First-principles data

SevenNet-l3i5 (machine-learned potential) predicts that PtLiGe₂ [No. 58] (remark: without LO-TO splitting) has a top zone-centre optical mode of 484 cm⁻¹.
LDA (VWN) predicts that Re₃C [No. 63] (at 6 gigapascals) has a computed VBM–CBM gap of 0.0 eV.